Relaxed structures from a DFT study of these cases:
- a Ga dangling bond (backed by three N) with Mg in place of the Ga near the interface of Si3N4 on the polar faces of GaN
- a Ga dangling bond (backed by three N) near the interface of Si3N4 on the polar faces of GaN

They can include metastable forms and reference structures, such as a clean host or a free molecule. Learned potentials proposed many of the starting structures, and made any amorphous part.

A periodic cell (Ga74H20MgN146Si50, charge -2), relaxed in r2SCAN:
291
Lattice="11.4786 0 0 -0.4415 11.4701 0 -0.2932 -0.2245 23.9293" pbc="T T T"
H 7.242 10.317 0.018
N 10.161 1.232 0.447
N 0.031 6.629 0.545
N 9.182 4.402 0.682
N 1.685 0.434 0.834
N 6.994 1.966 0.789
N 3.84 2.716 0.832
N 0.762 3.566 0.837
N 6.136 4.98 0.754
N 2.166 8.859 0.826
N 10.539 9.638 0.779
N 4.304 11.091 0.781
N 3.058 5.779 0.854
N 8.304 7.359 0.921
N 5.264 8.081 0.884
N 7.417 10.408 1.008
Ga 8.737 2.5 1.254
Ga 10.135 7.842 1.347
Ga 9.232 10.975 1.319
Ga 6.527 0.277 1.449
Ga 0.404 1.68 1.363
Ga 5.693 3.173 1.404
Ga 10.949 4.875 1.418
Ga 4.755 6.262 1.405
Ga 1.784 7.031 1.363
Ga 0.841 10.187 1.387
Ga 3.372 0.904 1.452
Ga 2.585 4.088 1.461
Ga 7.847 5.563 1.455
Ga 3.917 9.34 1.491
Ga 6.998 8.618 1.553
N 0.356 1.746 3.334
N 8.796 2.51 3.264
N 10.966 4.838 3.334
N 1.692 7.095 3.343
N 10.106 7.854 3.305
N 9.219 10.944 3.293
N 6.531 0.204 3.396
N 3.473 0.954 3.397
N 5.653 3.266 3.36
N 2.571 4.008 3.399
N 7.875 5.556 3.372
N 4.815 6.323 3.372
N 3.909 9.37 3.406
N 0.814 10.13 3.356
N 7.001 8.62 3.453
Ga 1.683 0.457 3.998
Ga 10.091 1.244 3.997
Ga 7.011 2.003 3.966
Ga 3.901 2.739 4.033
Ga 0.804 3.516 4.001
Ga 9.21 4.273 3.985
Ga 6.101 5.036 4.02
Ga 3.024 5.813 3.983
Ga -0.053 6.608 4.017
Ga 8.35 7.343 4.017
Ga 2.12 8.868 4.023
Ga 10.53 9.654 3.98
Ga 7.454 10.435 4.01
Ga 5.229 8.09 4.057
Ga 4.342 11.166 4.061
N 7.007 1.998 5.923
N 0.808 3.521 5.946
N 9.214 4.284 5.926
N 3.02 5.816 5.937
N 8.342 7.357 5.949
N 10.525 9.659 5.93
N 1.688 0.468 5.959
N 10.09 1.234 5.95
N 3.902 2.751 5.973
N 6.114 5.043 5.952
N -0.069 6.593 5.955
N 5.227 8.108 5.981
N 2.128 8.886 5.961
N 7.452 10.426 5.952
N 4.341 11.172 5.994
Ga 6.559 0.222 6.613
Ga 3.446 0.977 6.65
Ga 0.377 1.743 6.635
Ga 8.759 2.502 6.599
Ga 5.673 3.253 6.606
Ga 2.577 4.033 6.609
Ga 10.978 4.798 6.599
Ga 7.884 5.564 6.567
Ga 4.782 6.311 6.602
Ga 1.711 7.096 6.598
Ga 10.101 7.89 6.609
Ga 7.003 8.638 6.586
Ga 3.893 9.384 6.619
Ga 0.806 10.162 6.631
Ga 9.213 10.923 6.621
N 8.754 2.512 8.538
N 5.673 3.252 8.538
N 2.574 4.035 8.548
N 10.989 4.805 8.539
N 7.884 5.583 8.49
N 4.785 6.306 8.532
N 1.713 7.103 8.528
N 10.105 7.92 8.547
N 6.997 8.645 8.518
N 3.889 9.369 8.542
N 6.552 0.214 8.555
N 3.446 0.98 8.589
N 0.382 1.745 8.588
N 0.809 10.158 8.583
N 9.211 10.924 8.567
Ga 9.2 4.314 9.142
Ga -0.057 6.617 9.145
Ga 8.331 7.369 9.134
Ga 5.232 8.098 9.149
Ga 10.082 1.243 9.214
Ga 6.987 1.994 9.225
Ga 6.129 5.036 9.164
Ga 3.012 5.813 9.205
Ga 2.132 8.876 9.228
Ga 7.439 10.42 9.214
Ga 4.327 11.152 9.215
Ga 1.697 0.455 9.311
Ga 3.903 2.775 9.262
Ga 0.836 3.527 9.254
Ga 10.539 9.699 9.305
N 8.345 7.395 11.041
N 10.043 1.259 11.136
N 9.196 4.359 11.056
N 6.157 5.033 11.081
N 3.001 5.841 11.136
N -0.061 6.653 11.057
N 5.253 8.056 11.071
N 4.334 11.062 11.112
N 1.629 0.425 11.24
N 6.993 1.976 11.178
N 3.917 2.852 11.164
N 0.827 3.548 11.235
N 2.142 8.853 11.178
N 7.436 10.413 11.164
N 10.531 9.745 11.316
Ga 8.767 2.579 11.73
Ga 10.962 4.88 11.657
Ga 7.863 5.64 11.729
Ga 4.804 6.27 11.704
Ga 10.086 7.912 11.739
Ga 6.999 8.613 11.715
Ga 3.944 9.302 11.738
Ga 6.475 0.167 11.764
Ga 0.335 1.717 11.846
Ga 5.674 3.265 11.832
Ga 1.677 7.072 11.816
Mg 3.463 0.996 11.901
Ga 2.63 4.074 11.921
Ga 9.111 11.025 11.925
Ga 0.91 10.134 11.984
H 0.222 1.548 13.39
N 6.109 -0.069 13.615
N 9.056 2.957 13.56
N 10.814 5.23 13.581
N 8.105 5.784 13.64
N 4.964 6.183 13.596
N 10.005 7.838 13.64
N 6.993 8.275 13.593
N 5.585 3.338 13.743
N 1.413 7.136 13.74
N 4.056 8.711 13.746
N 2.981 4.308 13.792
N 9.019 0.01 13.904
H 0.013 4.564 13.993
N 1.55 9.811 13.972
Si 9.177 4.578 14.083
Si 8.405 7.426 14.149
H 4.261 9.641 14.131
Si 4.713 0.724 14.214
H 6.495 3.204 14.18
Si 5.495 7.648 14.19
Si 4.628 4.67 14.303
Si -0.207 6.851 14.261
H 0.479 2.68 14.439
Si 2.393 8.343 14.478
H 9.268 10.942 14.462
Si 7.372 -0.091 14.754
Si 8.914 1.733 14.753
N 0.596 3.441 15.115
Si 2.223 3.907 15.24
Si 0.878 10.573 15.272
N 1.488 0.781 15.536
N 7.466 1.419 15.475
N 9.274 4.349 15.749
N 10.658 10.612 15.721
N 3.343 2.679 15.849
N 4.472 0.226 15.929
N 10.198 1.867 15.934
N 5.699 7.642 15.91
N 8.475 7.872 15.862
N 6.536 10.178 15.927
N -0.363 6.802 16.024
N 4.726 4.789 16.067
Si 10.686 3.479 16.158
N 2.818 8.044 16.173
Si -0.1 0.776 16.313
Si 2.957 1.138 16.332
H 9.096 5.124 16.37
N 1.989 5.247 16.409
Si 7.034 8.609 16.424
H 6.383 1.924 16.929
Si 4.56 3.274 16.913
Si 9.81 7.581 16.896
Si 4.383 7.89 16.911
N 1.294 10.007 16.924
Si 5.229 10.794 16.937
Si 0.537 5.756 17.15
Si 3.494 5.34 17.193
Si -0.355 10.17 17.327
N 5.673 2.232 17.636
N -0.362 4.213 17.62
Si 2.522 9.139 17.613
N 4.265 9.499 17.622
H 6.813 6.03 17.836
N -0.137 0.28 18.042
N 2.552 1.332 17.974
N 10.309 8.892 17.971
N 9.403 6.424 18.086
N 4.082 6.652 18.103
N 6.847 0.06 18.187
N 3.546 3.949 18.183
N 7.102 8.74 18.155
H 1.982 0.611 18.388
H 8.844 2.11 18.489
N 0.616 6.735 18.603
Si 7.933 5.977 18.785
Si 2.674 2.727 18.938
Si 7.376 10.327 18.884
Si 10.079 3.872 19.035
Si 5.931 1.241 19.104
N 9.649 2.187 19.112
N 8.364 4.411 19.324
Si 10.359 0.665 19.429
Si 10.57 6.498 19.366
N 2.104 8.83 19.361
N 8.976 10.649 19.533
Si 6.5 8.1 19.712
Si 10.113 9.278 19.665
Si 4.281 6.255 19.82
N 4.972 -0.075 19.955
N 1.287 3.019 19.966
Si 1.611 7.25 19.954
N 10.923 4.965 20.082
N 3.773 2.301 20.163
N 5.435 4.888 20.173
N 7.502 6.84 20.248
N 6.386 2.461 20.321
N 2.569 5.837 20.281
N 9.907 7.747 20.332
N 4.896 7.896 20.284
N 6.637 9.725 20.324
Si 7.12 4.014 20.413
N 2.139 0.298 20.536
Si 1.119 4.64 20.612
N -0.03 9.868 20.635
Si 1.717 10.044 20.602
Si 4.896 3.352 20.741
Si 3.775 0.733 20.798
Si 4.782 9.723 20.798
N 10.985 0.929 21.144
Si 1.131 1.59 21.055
H -0.386 10.691 21.136
Si 8.693 7.351 21.469
H 0.176 8.221 21.537
N 0.712 7.353 21.581
N 3.142 9.856 21.692
Si 7.262 10.072 21.916
N 8.366 0.265 22.16
N 7.371 4.269 22.161
N 0.771 4.819 22.326
N 8.206 8.724 22.327
N 4.533 3.621 22.41
N 9.544 6.01 22.37
N 5.534 10.134 22.409
H 7.569 0.794 22.536
N 4.082 0.926 22.478
Si 9.805 1.247 22.502
N 1.676 2.293 22.541
N 10.123 3.022 22.525
H 5.519 6.109 22.555
Si -0.165 6.227 22.652
Si 8.97 4.381 22.832
Si 5.799 4.708 22.929
Si 3.434 2.398 23.038
Si 0.382 3.342 23.044
Si 4.055 10.815 22.959
H 1.932 8.634 23.734
H 10.173 9.398 23.687
H 7.96 7.295 23.84
H 5.009 7.917 23.794

A periodic cell (Ga74H20MgN146Si50, charge -1, net moment 1 μB), relaxed in r2SCAN:
291
Lattice="11.4786 0 0 -0.4415 11.4701 0 -0.2932 -0.2245 23.9293" pbc="T T T"
H 7.244 10.31 0.019
N 10.16 1.229 0.447
N 0.031 6.628 0.544
N 9.181 4.401 0.683
N 1.686 0.432 0.833
N 6.993 1.964 0.79
N 3.84 2.713 0.835
N 0.761 3.565 0.838
N 6.133 4.979 0.757
N 2.166 8.858 0.829
N 10.539 9.636 0.781
N 4.303 11.09 0.781
N 3.057 5.777 0.854
N 8.304 7.357 0.923
N 5.264 8.079 0.887
N 7.417 10.406 1.008
Ga 8.736 2.498 1.256
Ga 10.134 7.841 1.349
Ga 9.232 10.972 1.321
Ga 0.404 1.677 1.364
Ga 5.692 3.171 1.408
Ga 10.949 4.874 1.419
Ga 4.752 6.262 1.409
Ga 1.785 7.029 1.364
Ga 0.842 10.185 1.389
Ga 6.528 0.275 1.451
Ga 3.371 0.902 1.455
Ga 2.585 4.087 1.463
Ga 7.845 5.562 1.457
Ga 3.916 9.338 1.494
Ga 6.997 8.616 1.556
N 0.357 1.743 3.335
N 8.795 2.508 3.266
N 10.967 4.836 3.335
N 1.693 7.094 3.345
N 10.106 7.852 3.306
N 9.219 10.942 3.295
N 6.531 0.201 3.398
N 3.473 0.951 3.4
N 5.653 3.264 3.363
N 2.571 4.006 3.402
N 7.875 5.554 3.374
N 4.814 6.322 3.375
N 3.909 9.369 3.409
N 0.815 10.128 3.358
N 7.001 8.618 3.457
Ga 1.684 0.455 3.998
Ga 10.091 1.241 3.995
Ga 7.011 2.001 3.965
Ga 3.9 2.736 4.033
Ga 0.804 3.513 3.999
Ga 9.21 4.272 3.983
Ga 6.101 5.034 4.019
Ga 3.024 5.811 3.984
Ga -0.052 6.607 4.016
Ga 8.35 7.341 4.016
Ga 2.122 8.866 4.023
Ga 10.531 9.652 3.978
Ga 7.454 10.432 4.01
Ga 5.228 8.088 4.059
Ga 4.342 11.163 4.062
N 7.007 1.996 5.926
N 0.809 3.518 5.946
N 9.215 4.283 5.927
N 3.021 5.812 5.94
N 10.528 9.655 5.931
N 1.692 0.465 5.963
N 10.092 1.231 5.951
N 3.901 2.747 5.976
N 6.114 5.041 5.953
N -0.067 6.591 5.956
N 8.342 7.354 5.951
N 5.226 8.106 5.987
N 2.131 8.883 5.965
N 7.452 10.423 5.955
N 4.342 11.169 5.998
Ga 6.558 0.219 6.61
Ga 0.38 1.74 6.629
Ga 8.761 2.501 6.59
Ga 5.671 3.252 6.598
Ga 2.577 4.029 6.606
Ga 10.98 4.796 6.593
Ga 7.883 5.562 6.563
Ga 4.783 6.309 6.601
Ga 1.713 7.094 6.595
Ga 10.102 7.886 6.603
Ga 7.003 8.635 6.583
Ga 3.895 9.383 6.621
Ga 0.809 10.159 6.627
Ga 9.214 10.919 6.615
Ga 3.449 0.973 6.652
N 8.758 2.511 8.534
N 5.668 3.253 8.534
N 2.575 4.031 8.55
N 10.992 4.802 8.537
N 7.881 5.58 8.491
N 4.786 6.302 8.536
N 1.716 7.1 8.529
N 10.107 7.913 8.545
N 6.997 8.643 8.521
N 6.552 0.211 8.559
N 3.452 0.973 8.6
N 0.387 1.741 8.587
N 3.893 9.37 8.551
N 0.814 10.155 8.584
N 9.213 10.918 8.567
Ga 9.204 4.315 9.127
Ga -0.054 6.612 9.138
Ga 8.333 7.366 9.126
Ga 5.233 8.093 9.146
Ga 10.086 1.239 9.196
Ga 6.986 1.999 9.199
Ga 0.837 3.523 9.245
Ga 6.127 5.031 9.16
Ga 3.013 5.809 9.201
Ga 2.134 8.872 9.223
Ga 7.44 10.416 9.203
Ga 4.333 11.148 9.226
Ga 1.699 0.451 9.31
Ga 3.902 2.771 9.258
Ga 10.545 9.689 9.287
N 9.199 4.36 11.048
N 8.346 7.391 11.038
N 10.045 1.255 11.126
N 6.156 5.025 11.088
N 3 5.835 11.137
N -0.059 6.648 11.055
N 5.255 8.049 11.074
N 4.355 11.059 11.142
N 1.632 0.42 11.247
N 6.991 1.994 11.154
N 3.914 2.845 11.167
N 0.826 3.541 11.234
N 2.147 8.849 11.178
N 7.439 10.412 11.169
N 10.541 9.732 11.307
Ga 10.966 4.876 11.645
Ga 6.499 0.195 11.739
Ga 8.766 2.58 11.68
Ga 7.865 5.638 11.716
Ga 4.801 6.264 11.699
Ga 10.088 7.902 11.732
Ga 6.999 8.605 11.705
Ga 3.945 9.293 11.735
Ga 0.339 1.714 11.837
Ga 5.664 3.264 11.82
Ga 1.677 7.068 11.811
Mg 3.466 0.987 11.909
Ga 2.624 4.069 11.913
Ga 9.136 11.005 11.869
Ga 0.915 10.127 11.979
H 0.18 1.55 13.384
N 9.015 2.945 13.533
N 6.213 0.168 13.633
N 10.804 5.211 13.579
N 8.092 5.775 13.636
N 4.971 6.169 13.596
N 10.001 7.826 13.635
N 6.991 8.285 13.594
N 1.407 7.126 13.738
N 5.562 3.285 13.778
N 2.966 4.297 13.793
N 4.06 8.717 13.751
N 9.064 -0.019 13.909
H 0.003 4.547 13.988
N 1.553 9.805 13.967
H 6.512 3.298 14.148
Si 9.166 4.574 14.077
Si 8.402 7.42 14.145
Si 4.762 0.937 14.226
Si 5.494 7.643 14.188
H 4.228 9.642 14.167
Si 4.601 4.669 14.312
Si -0.212 6.841 14.26
H 0.471 2.663 14.442
Si 2.386 8.335 14.477
H 9.343 10.928 14.455
Si 9.014 1.698 14.668
Si 6.991 11.286 14.733
N 0.58 3.417 15.129
Si 2.205 3.904 15.245
Si 0.883 10.567 15.267
N 1.496 0.777 15.527
N 7.53 1.387 15.481
N 9.249 4.324 15.741
N 10.662 10.613 15.714
N 3.343 2.682 15.845
N 4.511 0.279 15.912
N 10.184 1.841 15.925
N 5.696 7.645 15.907
N 8.473 7.862 15.859
N 6.552 10.17 15.924
N -0.374 6.79 16.02
N 4.71 4.798 16.069
Si 10.666 3.473 16.167
N 2.812 8.036 16.171
Si -0.081 0.77 16.32
Si 2.964 1.138 16.33
H 9.067 5.101 16.361
N 1.972 5.244 16.402
Si 7.037 8.585 16.437
Si 4.54 3.292 16.928
Si 9.807 7.573 16.897
Si 4.378 7.893 16.908
N 1.293 10.006 16.918
Si 5.222 10.811 16.927
H 6.362 1.956 16.974
Si 3.472 5.354 17.195
Si 0.524 5.752 17.152
Si -0.357 10.165 17.324
N -0.378 4.205 17.621
Si 2.516 9.136 17.613
N 4.258 9.514 17.593
N 5.659 2.262 17.661
H 6.813 6.029 17.834
N -0.139 0.281 18.036
N 2.55 1.335 17.966
N 10.302 8.89 17.963
N 9.4 6.418 18.087
N 4.074 6.661 18.102
N 6.848 0.081 18.169
N 3.521 3.959 18.182
N 7.096 8.747 18.154
H 2.004 0.604 18.394
H 8.777 2.12 18.598
N 0.611 6.735 18.598
Si 7.93 5.973 18.789
Si 2.668 2.726 18.942
Si 7.371 10.336 18.884
Si 10.072 3.872 19.045
Si 5.915 1.246 19.122
N 9.651 2.188 19.116
N 8.359 4.407 19.328
Si 10.36 0.665 19.434
Si 10.568 6.497 19.37
N 2.104 8.829 19.354
N 8.973 10.653 19.521
Si 6.5 8.104 19.717
Si 10.107 9.277 19.661
Si 4.279 6.255 19.823
N 4.97 -0.079 19.949
N 1.288 3.016 19.97
Si 1.607 7.249 19.953
N 3.79 2.292 20.142
N 10.924 4.964 20.081
N 5.431 4.885 20.166
N 7.499 6.841 20.245
N 6.391 2.458 20.333
N 2.567 5.838 20.278
N 9.901 7.748 20.328
N 4.895 7.9 20.279
N 6.634 9.733 20.32
Si 7.117 4.016 20.424
N 2.138 0.299 20.528
Si 1.119 4.639 20.617
N -0.032 9.869 20.621
Si 1.715 10.044 20.598
Si 4.895 3.351 20.746
Si 3.773 0.728 20.798
Si 4.778 9.72 20.803
N 10.986 0.923 21.146
Si 1.129 1.586 21.061
H -0.389 10.687 21.131
Si 8.691 7.351 21.472
H 0.169 8.219 21.531
N 0.707 7.353 21.573
N 3.139 9.859 21.686
Si 7.258 10.077 21.917
N 8.363 0.269 22.156
N 7.367 4.275 22.165
N 0.77 4.818 22.327
N 8.202 8.728 22.32
N 4.526 3.622 22.409
N 9.543 6.011 22.367
N 5.53 10.134 22.406
H 7.566 0.8 22.528
N 4.081 0.927 22.475
Si 9.802 1.247 22.508
N 1.676 2.292 22.541
N 10.122 3.022 22.523
H 5.508 6.107 22.554
Si -0.165 6.227 22.655
Si 8.969 4.381 22.836
Si 5.793 4.709 22.936
Si 3.432 2.396 23.044
Si 0.381 3.342 23.047
Si 4.052 10.816 22.962
H 1.932 8.633 23.736
H 10.176 9.398 23.689
H 7.957 7.291 23.842
H 5.009 7.914 23.797

A periodic cell (Ga74H20MgN146Si50), relaxed in HSE06:
291
Lattice="11.4786 0 0 -0.4415 11.4701 0 -0.2932 -0.2245 23.9293" pbc="T T T"
H 7.234 10.297 0.021
N 10.161 1.231 0.442
N 0.028 6.629 0.538
N 9.183 4.405 0.682
N 6.992 1.963 0.815
N 3.839 2.712 0.839
N 0.762 3.565 0.834
N 6.131 4.978 0.764
N 2.164 8.855 0.837
N 10.537 9.634 0.788
N 4.302 11.086 0.775
N 1.685 0.43 0.855
N 3.054 5.773 0.881
N 8.304 7.354 0.926
N 5.262 8.075 0.898
N 7.414 10.399 1.007
Ga 8.737 2.497 1.252
Ga 9.228 10.969 1.315
Ga 0.403 1.678 1.361
Ga 5.69 3.17 1.413
Ga 10.951 4.873 1.415
Ga 4.75 6.258 1.419
Ga 1.78 7.026 1.367
Ga 10.132 7.838 1.351
Ga 0.839 10.181 1.395
Ga 6.528 0.268 1.453
Ga 3.373 0.899 1.455
Ga 2.582 4.08 1.469
Ga 7.845 5.559 1.458
Ga 3.915 9.336 1.494
Ga 6.997 8.611 1.56
N 0.352 1.736 3.338
N 8.794 2.5 3.268
N 10.964 4.827 3.335
N 10.102 7.84 3.311
N 9.215 10.933 3.294
N 6.528 0.189 3.404
N 3.472 0.942 3.405
N 5.649 3.255 3.372
N 2.568 3.993 3.41
N 7.872 5.543 3.378
N 4.813 6.31 3.387
N 1.688 7.083 3.351
N 3.907 9.359 3.413
N 0.811 10.119 3.366
N 7 8.606 3.462
Ga 1.681 0.447 3.99
Ga 10.087 1.231 3.99
Ga 7.009 1.99 3.957
Ga 3.897 2.725 4.035
Ga 0.799 3.504 3.998
Ga 9.208 4.262 3.981
Ga 6.099 5.023 4.022
Ga 3.021 5.799 3.981
Ga -0.056 6.595 4.015
Ga 8.348 7.328 4.017
Ga 2.118 8.854 4.019
Ga 10.525 9.641 3.975
Ga 7.452 10.421 4.007
Ga 5.227 8.076 4.057
Ga 4.339 11.152 4.062
N 7.002 1.979 5.928
N 9.21 4.266 5.931
N 3.017 5.794 5.946
N 10.52 9.637 5.932
N 1.686 0.449 5.965
N 10.085 1.214 5.952
N 3.896 2.728 5.986
N 0.804 3.503 5.951
N 6.111 5.021 5.962
N -0.072 6.573 5.96
N 8.337 7.334 5.957
N 5.224 8.083 5.989
N 2.125 8.863 5.964
N 7.449 10.404 5.957
N 4.336 11.151 6.006
Ga 6.557 0.2 6.597
Ga 3.442 0.954 6.647
Ga 0.372 1.724 6.617
Ga 8.757 2.484 6.583
Ga 5.668 3.233 6.595
Ga 2.572 4.013 6.603
Ga 10.974 4.779 6.59
Ga 7.879 5.542 6.563
Ga 4.779 6.287 6.598
Ga 1.707 7.073 6.591
Ga 10.097 7.867 6.598
Ga 6.999 8.616 6.578
Ga 3.889 9.357 6.607
Ga 0.802 10.138 6.611
Ga 9.209 10.902 6.61
N 8.75 2.489 8.535
N 5.662 3.226 8.545
N 10.985 4.779 8.541
N 7.875 5.553 8.5
N 4.783 6.269 8.544
N 1.71 7.073 8.531
N 10.1 7.887 8.546
N 6.992 8.617 8.522
N 3.887 9.329 8.54
N 6.551 0.184 8.553
N 3.441 0.948 8.616
N 0.373 1.723 8.583
N 2.571 4.008 8.56
N 0.804 10.125 8.574
N 9.207 10.897 8.571
Ga 9.2 4.29 9.128
Ga -0.06 6.588 9.136
Ga 8.328 7.341 9.119
Ga 5.231 8.06 9.138
Ga 10.075 1.22 9.19
Ga 6.986 1.967 9.186
Ga 3.895 2.753 9.24
Ga 0.828 3.503 9.239
Ga 6.126 5.004 9.158
Ga 3.007 5.79 9.201
Ga 2.126 8.845 9.21
Ga 7.436 10.387 9.194
Ga 4.335 11.101 9.18
Ga 1.665 0.42 9.276
Ga 10.537 9.66 9.276
N 8.339 7.361 11.034
N 10.035 1.237 11.129
N 9.196 4.33 11.054
N 6.154 4.975 11.111
N 2.998 5.808 11.148
N -0.066 6.621 11.057
N 5.254 8.001 11.072
N 4.352 10.994 11.099
N 1.599 0.386 11.228
N 6.986 1.954 11.155
N 3.906 2.808 11.198
N 0.824 3.52 11.235
N 2.138 8.821 11.168
N 7.429 10.382 11.171
N 10.532 9.706 11.305
Mg 3.461 0.907 11.635
Ga 10.96 4.854 11.649
Ga 6.475 0.15 11.724
Ga 8.761 2.556 11.697
Ga 7.874 5.613 11.716
Ga 4.798 6.225 11.705
Ga 10.08 7.874 11.728
Ga 6.994 8.57 11.698
Ga 3.938 9.238 11.723
Ga 0.329 1.697 11.834
Ga 5.667 3.215 11.762
Ga 1.666 7.049 11.812
Ga 9.131 10.984 11.838
Ga 2.605 4.055 11.919
Ga 0.905 10.093 11.973
H 0.182 1.543 13.387
N 6.084 0.122 13.581
N 8.946 2.943 13.552
N 10.8 5.192 13.586
N 8.086 5.763 13.636
N 5.025 6.083 13.605
N 9.992 7.806 13.629
N 6.982 8.27 13.594
N 1.395 7.132 13.739
N 4.063 8.657 13.736
N 2.958 4.27 13.807
N 9.018 -0.003 13.939
N 5.592 3.135 13.92
H -0.01 4.532 14.004
N 1.593 9.821 13.95
H 6.566 3.419 14.086
Si 9.161 4.565 14.08
Si 8.399 7.406 14.149
H 4.266 9.593 14.113
Si 5.498 7.594 14.192
Si -0.222 6.83 14.263
Si 4.555 4.647 14.374
H 0.466 2.665 14.461
Si 2.388 8.333 14.475
H 9.309 10.957 14.482
Si 6.957 11.192 14.626
Si 5.724 1.416 14.696
Si 8.887 1.709 14.716
N 0.571 3.402 15.161
Si 0.921 10.592 15.25
Si 2.185 3.921 15.278
N 7.332 1.38 15.357
N 1.563 0.8 15.5
N 9.219 4.316 15.747
N 10.697 10.655 15.668
N 4.692 0.508 15.924
N 10.142 1.837 15.905
N 3.382 2.751 15.853
N 5.697 7.645 15.904
N 8.468 7.856 15.856
N 6.581 10.175 15.918
N -0.392 6.784 16.013
N 4.701 4.846 16.104
Si 10.633 3.464 16.175
N 2.811 8.039 16.169
Si -0.062 0.807 16.276
Si 3.044 1.191 16.296
H 9.056 5.104 16.358
N 1.95 5.262 16.408
Si 7.038 8.589 16.434
Si 9.805 7.581 16.895
Si 4.381 7.931 16.898
N 1.298 10.024 16.893
Si 5.28 10.869 16.927
Si 4.538 3.358 16.999
H 6.45 2.097 17.111
Si 3.439 5.406 17.213
Si 0.492 5.756 17.156
Si -0.355 10.197 17.29
N 4.247 9.583 17.515
N 11.077 4.218 17.616
Si 2.516 9.159 17.598
N 5.697 2.38 17.739
H 6.815 6.051 17.843
N 2.59 1.366 17.931
N 10.304 8.917 17.928
N -0.127 0.314 17.997
N 9.404 6.432 18.091
N 4.063 6.709 18.108
N 7.083 8.777 18.148
N 6.845 0.126 18.178
N 3.494 4.013 18.211
H 2.046 0.623 18.341
N 0.606 6.753 18.587
H 8.748 2.145 18.679
Si 7.934 5.992 18.798
Si 2.68 2.735 18.948
Si 7.372 10.367 18.877
N 9.664 2.211 19.112
Si 10.069 3.894 19.051
Si 5.9 1.283 19.163
N 8.361 4.428 19.343
N 2.116 8.848 19.332
Si 10.377 0.688 19.413
Si 10.572 6.517 19.376
N 8.985 10.679 19.488
Si 10.113 9.301 19.63
Si 6.508 8.13 19.715
Si 4.281 6.281 19.827
Si 1.606 7.268 19.938
N 4.982 -0.069 19.954
N 1.312 3.034 19.975
N 3.835 2.288 20.113
N 10.938 4.982 20.076
N 5.43 4.904 20.179
N 7.502 6.863 20.245
N 2.568 5.866 20.273
N 9.898 7.779 20.314
N 4.902 7.929 20.27
N 6.647 9.757 20.315
N 6.407 2.481 20.375
Si 7.116 4.049 20.442
N 2.145 0.322 20.503
Si 1.131 4.662 20.617
N -0.021 9.893 20.578
Si 1.724 10.066 20.572
Si 3.778 0.729 20.802
Si 4.903 3.364 20.762
Si 4.788 9.74 20.801
N 10.996 0.937 21.135
Si 1.136 1.602 21.056
H -0.379 10.703 21.096
N 0.696 7.363 21.548
Si 8.695 7.375 21.467
H 0.149 8.222 21.497
N 3.145 9.889 21.665
Si 7.267 10.094 21.915
N 8.374 0.28 22.147
N 7.365 4.306 22.177
N 0.775 4.83 22.323
N 8.203 8.743 22.319
N 4.518 3.631 22.416
N 9.546 6.027 22.357
N 5.535 10.149 22.398
H 7.571 0.825 22.477
N 4.077 0.937 22.476
Si 9.811 1.257 22.505
N 1.679 2.302 22.539
N 10.124 3.032 22.523
H 5.486 6.115 22.568
Si -0.168 6.234 22.644
Si 8.972 4.396 22.839
Si 5.786 4.718 22.945
Si 3.429 2.403 23.049
Si 0.381 3.351 23.043
Si 4.056 10.827 22.956
H 1.926 8.633 23.746
H 10.175 9.393 23.699
H 7.96 7.285 23.846
H 5.008 7.902 23.81
